DFT results

| Compound | Space group | Case | Functional | Remark | Result |
|---|---|---|---|---|---|
| Cs2PbHgCl6 | Fm-3m | -1.2% uniaxial strain along [111] | hybrid DFT (HSE06) | - | calculated direct gap E_g,dir 3.157 eV; hole eff. mass (directional harmonic avg.) 0.474 m0; E_strain 0.425 meV/atom; uniaxial stress (tension positive) -0.277 GPa |
| Cs3H2F | P-3m1 | - | PET-MAD-S 1.6 (machine-learned potential) | - | Debye temperature Θ_D from the average sound velocity 156.6 K |
| Ag3AlS4 | Fmm2 | - | r²SCAN-L | - | DOS within ~0.4 eV of E_F 0.640 states/eV per atom |
| HgGaCl4 | P-1 | under uniaxial strain of +2.4% in the [100] direction, other dimensions fixed | DD-PBE0 | - | calculated direct gap E_g,dir 5.287 eV |
| Ga8Te5Se3 | Pm | Pm ordering, 53% unlike pairs | DFT (LDA) | doubtful: it includes the strain energy of another functional's geometry | enthalpy of formation -0.38 eV atom⁻¹ |
| H4MnO2F2 | C2/m | cell parameters taken from H4CuO2F2 | r²SCAN+rVV10 | - | maximum local spin moment 4.578 μ_B; median ħω of optical transitions 14.44 eV |
| Al2SSe2 | Cc | - | DFT (r2SCAN) | - | hole eff. mass (directional harmonic avg.) 1.585 m0 |
| W4SeTe7 | Pm | +2.4% uniaxial strain along [100] | rev-vdW-DF2 | - | m_e* 0.66 m0 |
| Nb2TaSiGe5 | C2 | - | PBEsol+DMFT | - | largest lasting magnetic moment of any d shell in the paramagnetic regime 0.086 μ_B; maximum equal-time d-shell moment 1.724 μ_B; mass enhancement factor 1.050 |
| Sr3CaO | Pm-3m | - | DFT (r2SCAN) | - | average volume per atom 33.8 Å^3/atom |
| V2Al | I4/mmm | - | DFT (PBEsol) | - | average volume per atom 13.8 Å^3/atom |
| Li2TiI6 | P-31m | - | r²SCAN+D3(BJ) | - | hole eff. mass (directional harmonic avg.) 0.639 m0 |